| Crystal | Space group | Case | Theory | Result |
|---|---|---|---|---|
| zircon-type hafnium orthosilicate | - | interstitial chlorine atom | DD-RSH-CAM | PL band width W(300 K) for electron capture by the 0 state 0.88 eV |
| PuTcB4 | Pbam | (100) surface, ending in B (out of PuTcB2) over B, PuTcB (out of PuTcB2) and B | DFT (r2SCAN) | work function φ 3.96 eV |